DFT results

Rb₂NiCl₅ in I4mm, (100) surface, 10.5 Å thick layer by PBEsol+DMFT => largest long-lived d-shell local moment in the paramagnetic state 1.057 μB, maximum instantaneous local moment of a d shell 1.398 μB
Hf₂FeIn in P4/mmm by PBEsol+DMFT => largest long-lived d-shell local moment in the paramagnetic state 0.349 μB, maximum instantaneous local moment of a d shell 1.702 μB
BaAg₂VSe₃S in P1 by PBEsol+DMFT => largest long-lived d-shell local moment in the paramagnetic state 1.260 μB, maximum instantaneous local moment of a d shell 2.031 μB, effective mass enhancement 2.338
RuPt₂ in I4/mmm, (001) surface, 5.8 Å thick layer by PBEsol+DMFT => largest long-lived d-shell local moment in the paramagnetic state 0.368 μB, maximum instantaneous local moment of a d shell 1.627 μB, effective mass enhancement 1.196
HfCoAs in Pnma, (100) surface, 9.6 Å thick layer by PBEsol+DMFT => largest long-lived d-shell local moment in the paramagnetic state 0.224 μB, maximum instantaneous local moment of a d shell 1.410 μB, effective mass enhancement 1.238
Sc₂PtPdGa₄ in Amm2, (010) surface, 6.3 Å thick layer by PBEsol+DMFT => largest long-lived d-shell local moment in the paramagnetic state 0.018 μB, maximum instantaneous local moment of a d shell 0.764 μB, effective mass enhancement 1.002
V2Ni3 in Cmcm, (001) surface, 8.2 Å film by PBEsol+DMFT => largest long-lived d-shell local moment in the paramagnetic state 0.955 μB, maximum instantaneous local moment of a d shell 2.195 μB, effective mass enhancement 1.678
beta-W, Ti_W (14-fold site), with 6.25% titanium by PBEsol+DMFT => largest long-lived d-shell local moment in the paramagnetic state 0.041 μB, maximum instantaneous local moment of a d shell 1.581 μB
GdCo₂B₂C in I4/mmm by PBEsol+DMFT => largest long-lived d-shell local moment in the paramagnetic state 0.245 μB, maximum instantaneous local moment of a d shell 1.439 μB, effective mass enhancement 1.417
TiMn₂Pt in P4/mmm by PBEsol+DMFT => largest long-lived d-shell local moment in the paramagnetic state 3.048 μB, maximum instantaneous local moment of a d shell 3.338 μB
NiGa₂O₄ in Imma, N_O (next to 3 Ga and 1 Ni), 1 of 16 replaced by PBEsol+DMFT (remark: not the ground state) => largest long-lived d-shell local moment in the paramagnetic state 1.860 μB, maximum instantaneous local moment of a d shell 1.897 μB
ScZrNi₄Ga₂ in Amm2 by PBEsol+DMFT => largest long-lived d-shell local moment in the paramagnetic state 0.052 μB, maximum instantaneous local moment of a d shell 1.013 μB, effective mass enhancement 1.126
MgNi₂Al in Fm3̄m by PBEsol+DMFT => largest long-lived d-shell local moment in the paramagnetic state 0.080 μB, maximum instantaneous local moment of a d shell 0.917 μB, effective mass enhancement 1.258
ZrNi₈Zn₃ in P3m1, neutral V_Zn (next to 12 Ni and 4 Zn), supercell size: 36 atoms by PBEsol+DMFT => largest long-lived d-shell local moment in the paramagnetic state 0.198 μB, maximum instantaneous local moment of a d shell 1.004 μB
Ru2Co5 in R-3m, (0001) surface, 14.2 Å film by PBEsol+DMFT => largest long-lived d-shell local moment in the paramagnetic state 0.941 μB, maximum instantaneous local moment of a d shell 1.685 μB, effective mass enhancement 2.244
FeRuZn₆ in Cmcm by PBEsol+DMFT (remark: not the ground state) => largest long-lived d-shell local moment in the paramagnetic state 1.776 μB, maximum instantaneous local moment of a d shell 2.110 μB
NiAs-type AlP, Mo_Al, 1 of 24 replaced by PBEsol+DMFT => largest long-lived d-shell local moment in the paramagnetic state 1.871 μB, maximum instantaneous local moment of a d shell 2.410 μB
Fe12CoGe3 in Pm-3m, neutral Co-on-Ge antisite, 32-atom cell by PBEsol+DMFT => largest long-lived d-shell local moment in the paramagnetic state 2.189 μB, maximum instantaneous local moment of a d shell 2.514 μB
TaPdNiTe₃ in P2₁/m by PBEsol+DMFT => largest long-lived d-shell local moment in the paramagnetic state 0.046 μB, maximum instantaneous local moment of a d shell 0.978 μB, effective mass enhancement 1.089
Nb₂CrFe₃ in R3̄m, Cu_Cr, 1 of 4 replaced by PBEsol+DMFT => largest long-lived d-shell local moment in the paramagnetic state 0.580 μB, maximum instantaneous local moment of a d shell 1.989 μB
Nb₅Rh in P2/m by PBEsol+DMFT => largest long-lived d-shell local moment in the paramagnetic state 0.099 μB, maximum instantaneous local moment of a d shell 1.739 μB, effective mass enhancement 1.112
Pt₆Ni₅Al in C2/m, (100) surface, 6.5 Å thick layer by PBEsol+DMFT => largest long-lived d-shell local moment in the paramagnetic state 0.632 μB, maximum instantaneous local moment of a d shell 1.073 μB, effective mass enhancement 2.808
orthorhombic CuGeO₃, Te_Ge, 1 of 6 replaced by PBEsol+DMFT (remark: not the ground state) => largest long-lived d-shell local moment in the paramagnetic state 0.907 μB, maximum instantaneous local moment of a d shell 0.963 μB
CaLaCo₄P₄ in P4/mmm, (101) surface, 7.1 Å thick layer by PBEsol+DMFT => largest long-lived d-shell local moment in the paramagnetic state 0.140 μB, maximum instantaneous local moment of a d shell 1.382 μB, effective mass enhancement 1.253